compound & space group & case & method & remark & result \\
\hline
anatase (TiO2) & - & Ni_{Ti}, spin state with total moment 2 μB for defect charge +2 and 1 μB for defect charge +1 & DFT-r2SCAN & the same atoms are lower as another defect; one charge would lose its carrier to a band; other motions may carry the capture; the carrier moves to other atoms on the way, and a lower barrier may exist; from an extrapolated curve; such barriers missed their lab check, and real ones can be far lower & Marcus barrier for conduction-band electron capture by the +2 charge state 1.02 eV \\
HfZrO4 & Pc & Ta on Hf's site, net spin 1 μB at charge 0 and 2 μB at charge -1 & DD-r²SCAN & such barriers missed their lab check, and real ones can be far lower & Marcus barrier for conduction-band electron capture by the 0 charge state 0.00 eV \\
wurtzite AlN & - & P_{N}, spin state with total moment 0 μB for defect charge +4 and 1 μB for defect charge +3 & DD-r²SCAN & it has rearranged away from the named sites; the same atoms are lower as another defect; a lower electronic state was found; an unsure charge correction; one vibration describes it poorly; such barriers missed their lab check, and real ones can be far lower & Marcus barrier for conduction-band electron capture by the +4 charge state 2.03 eV; ΔEb for hole capture, q = +3 (classical, from potential energy curves along the configuration coordinate) 0.47 eV; Marcus barrier height for hole trapping at the defect with charge +3 0.32 eV \\
diamond cubic Si & Fd-3m, cubic & (Zn_{Si}–Co_{i}) defect complex, spin state with total moment 1 μB for defect charge 0 and 2 μB for defect charge -1 & DFT-HSE06 & the spin is unsure; the carrier changes its orbital on the way; such barriers missed their lab check, and real ones can be far lower & Marcus barrier for conduction-band electron capture by the 0 charge state 0.86 eV; Marcus barrier height for hole trapping at the defect with charge -1 0.14 eV \\